[r2SCAN+rVV10] Ti on Ir(111) in pseudomorphic registry, film thickness of 3 monolayers: work function = 4.45 eV, shortest distance from the first layer to substrate Ir = 2.70 Å, magnitude of the top layer's Hirshfeld spin moment per atom = 0.97 μB, top layer's d-band centre relative to the Fermi level = 1.35 eV
[r2SCAN+rVV10] pseudomorphic Au on Ir(110), 1 monolayer: work function = 5.26 eV, shortest distance from the first layer to substrate Ir = 2.81 Å, Bader charge per atom of the first layer = -0.10 e, magnitude of the top layer's Hirshfeld spin moment per atom = 0.00 μB, top layer's d-band centre relative to the Fermi level = -3.65 eV
[rev-vdW-DF2//r2SCAN+rVV10] S-covered Mo(110) at a coverage of 1.2 S atoms/nm², starting from the clean surface, periodic surface cell, 0.84 nm² in area (remark: r2SCAN+rVV10 missed its lab check on level shifts): work function = 4.86 eV, change in work function from the unmodified surface = 0.08 eV
[rev-vdW-DF2] NO adsorbed on Co/Si-terminated CoSi₂(110), slab area 1.21 × 10⁻¹⁴ cm² per cell: work function (6.6 per nm²) = 5.26 eV, mean Bader charge per adsorbate (6.6 per nm²) = -0.53 e, work function (8.2 per nm²) = 5.63 eV, mean Bader charge per adsorbate (8.2 per nm²) = -0.67 e, work function (9.9 per nm²) = 5.90 eV, mean Bader charge per adsorbate (9.9 per nm²) = -0.76 e
[r2SCAN+rVV10] Pt on Pd(110) in pseudomorphic registry, 1-monolayer film (remark: the program warned about an electronic state; the slab's magnetism may be an artefact): work function = 5.33 eV, shortest distance from the first layer to substrate Pd = 2.67 Å, Bader charge per atom of the first layer = -0.14 e, magnitude of the top layer's Hirshfeld spin moment per atom = 0.61 μB, top layer's d-band centre relative to the Fermi level = -2.14 eV
[r2SCAN+rVV10] Zn on Mo(100) in pseudomorphic registry, film thickness of 2 monolayers (remark: the slab's magnetism may be an artefact): work function = 4.54 eV, shortest distance from the first layer to substrate Mo = 2.75 Å, Bader charge per atom of the first layer = -0.12 e, magnitude of the top layer's Hirshfeld spin moment per atom = 0.00 μB
[RPBE//r2SCAN+rVV10] O-covered Al(100) at a coverage of 0.8 O atoms/nm², starting from the clean surface, periodic surface cell, 1.27 nm² in area (remark: a rebuilt layer, which a real surface needn't reach; r2SCAN+rVV10 missed its lab check on level shifts): work function = 4.11 eV, change in work function from the unmodified surface = -0.12 eV
[rev-vdW-DF2//r2SCAN+rVV10] initially bare NiAl(110), after adsorbing 17.3 Br per nm², 0.92 nm² cell (remark: a rebuilt layer, which a real surface needn't reach; r2SCAN+rVV10 missed its lab check on level shifts): work function = 5.34 eV, change in work function from the unmodified surface = 0.45 eV
[PBEsol on rescaled r2SCAN geometries] cubic Ir (No. 225), freestanding (110) thin film (t = 1.77 nm), thickness of 13 atomic planes (remark: this method missed its lab check on elements' work functions): work function = 5.04 eV
[r2SCAN+rVV10] Ti on Au(111) in pseudomorphic registry, 1-monolayer film: work function = 4.41 eV, shortest distance from the first layer to substrate Au = 2.76 Å, Bader charge per atom of the first layer = 0.54 e, magnitude of the top layer's Hirshfeld spin moment per atom = 1.07 μB, top layer's d-band centre relative to the Fermi level = 1.02 eV
[rev-vdW-DF2] an adlayer of atomic Cl on Rh(111), 1.01 nm² cell: work function (1.0 per nm²) = 5.37 eV, mean Bader charge per adsorbate (1.0 per nm²) = -0.36 e, work function (3.0 per nm²) = 5.26 eV, mean Bader charge per adsorbate (3.0 per nm²) = -0.37 e, work function (4.0 per nm²) = 5.21 eV, mean Bader charge per adsorbate (4.0 per nm²) = -0.37 e
[r2SCAN+rVV10] pseudomorphic Pd film on the bare cubic TaN(100) surface, film thickness of 3 monolayers (remark: includes a change of the substrate itself; a form with a torn or sheared substrate is lower; a soft, vacancy-free slab, unlike the real crystal; the slab's layers can slide, which moves energies by 0.2 eV): work function = 4.75 eV, shortest distance from the first layer to substrate N = 2.16 Å, Bader charge per atom of the first layer = -0.27 e, magnitude of the top layer's Hirshfeld spin moment per atom = 0.00 μB, top layer's d-band centre relative to the Fermi level = -1.53 eV